Formula, Symmetry, System, Method, Remark, Result
cubic triniobium aluminide, Pm-3n, "unsupported (110) film with a thickness of 0.64 nm, made, 7 atomic layers, both faces Nb-terminated and cut 0.92 Å above the next Al layer", DFT-r2SCAN, this method missed its lab check on elements' work functions, work function 3.47 eV
Al3Hf, I4/mmm, "free-standing 0.23 nm thick (112) film, D022 structure, 1 atomic layer", DFT-r2SCAN, "this method missed its lab check on elements' work functions; the relaxation wasn't fully converged; magnetic here, unlike the bulk, perhaps spuriously", work function 4.18 eV
hexagonal cobalt metal, P63/mmc, "unsupported (0001) film with a thickness of 0.79 nm, made, 4 atomic layers, with 9.6 N atoms/nm² adsorbed in an ordered layer on the top face", DFT-PBEsol, this method missed its lab check on elements' work functions, work function (mean of the top and bottom faces) 5.63 eV
tetragonal tantalum monoarsenide, I41md, "unsupported (001) film with a thickness of 0.59 nm, made, 4 atomic layers, unlike faces with the top one Ta-terminated, with 8.4 H atoms/nm² adsorbed in an ordered layer on the top face", RPBE on rescaled r²SCAN geometries, this method missed its lab check on elements' work functions, work function (mean of the top and bottom faces) 4.98 eV